Computed values

formula; system; method; remark; result
cyclo[C(CH3)(O)CHCHCHCH](ads) → CH3C(O)CHCHCHCH(ads) on Ir(111); -; r2SCAN+rVV10//rev-vdW-DF2; the same calculation in rev-vdW-DF2 missed its lab check; barrier height from the adsorbed reactant to the transition state 0.77 eV
surface dissociation step CH3OH* + * → CH3O* + H* on N/Ti-terminated TiN(100); -; rev-vdW-DF2; this method missed its lab check; "barrier height from the adsorbed reactant to the transition state 0.39 eV; transition-state energy referenced to the vapor-phase reactant -0.34 eV"
elementary step CH* -> C* + H* on the Mo(111) surface; -; rev-vdW-DF2; this method missed its lab check; barrier height from the adsorbed reactant to the transition state 0.78 eV
dissociation of adsorbed H2 into 2 H adatoms on Ru(10-15) at a Cp coverage of 2.4 nm⁻²; simulation cell of 1.69 nm² in the surface plane; optB88-vdW//rev-vdW-DF2; "the same calculation in rev-vdW-DF2 missed its lab check on clean surfaces' barriers; the search may have missed a lower arrangement of the layer"; "barrier height from the adsorbed reactant to the transition state 0.01 eV; reverse activation barrier from the separately adsorbed products 0.63 eV; transition-state energy referenced to the vapor-phase reactant -0.47 eV"
fragmentation of adsorbed Al(C2H5)Cl2 into AlCl2 and C2H5 adspecies on Al-terminated RuAl(100); -; RPBE//rev-vdW-DF2; -; "barrier height from the adsorbed reactant to the transition state 1.10 eV; transition-state energy referenced to the vapor-phase reactant -0.20 eV"
fragmentation of surface-bound MoO(HCl)NCl2 into surface-bound MoONCl2 and HCl on the (001) face of beta-Mo2N terminated by molybdenum and nitrogen; -; r2SCAN+rVV10//rev-vdW-DF2; "the same calculation in rev-vdW-DF2 missed its lab check; the surface itself rearranges; only an estimate, as no saddle converged"; barrier height from the adsorbed reactant to the transition state 3.03 eV
splitting of CH3C(CH)CH* into CH3CCH* + CH* on the mixed aluminum/rhodium-terminated RhAl(110) surface; -; r2SCAN+rVV10//rev-vdW-DF2; "the same calculation in rev-vdW-DF2 missed its lab check; the saddle has no imaginary mode on a rigid slab; the barrier may be too low, as DFT didn't follow the whole path"; barrier height from the adsorbed reactant to the transition state 1.29 eV
the reaction Al(CH3)Cl2* → AlCl2* + CH3* on Al/Ir-terminated IrAl(110); -; optB88-vdW//rev-vdW-DF2; "the same calculation in rev-vdW-DF2 missed its lab check; an earlier saddle may be higher; only an estimate, as no saddle converged"; "barrier height from the adsorbed reactant to the transition state 0.20 eV; transition-state energy referenced to the vapor-phase reactant -1.74 eV"
the reaction SiCl* → Cl* + Si* on Si-terminated PtSi(011) (axes b < a < c); -; optB88-vdW//rev-vdW-DF2; the same calculation in rev-vdW-DF2 missed its lab check; barrier height from the adsorbed reactant to the transition state 0.36 eV
the reaction SiCl4* → SiCl3* + Cl* on Ni-terminated δ-Ni2Si(100) (axes b < a < c); -; optB88-vdW//rev-vdW-DF2; "the same calculation in rev-vdW-DF2 missed its lab check; the saddle is mainly another motion than the bond's breaking"; "barrier height from the adsorbed reactant to the transition state 0.44 eV; transition-state energy referenced to the vapor-phase reactant -0.55 eV"
splitting of chemisorbed CH2NH into adsorbed CHNH and a hydrogen adatom on Si-terminated WSi2(112) with the tetragonal structure; -; r2SCAN+rVV10//rev-vdW-DF2; the same calculation in rev-vdW-DF2 missed its lab check; "barrier height from the adsorbed reactant to the transition state 1.27 eV; transition-state energy referenced to the vapor-phase reactant -0.81 eV"
Rh(CH3)Cl2* → RhCl2* + CH3* on Rh(111); -; RPBE//rev-vdW-DF2; -; barrier height from the adsorbed reactant to the transition state 0.49 eV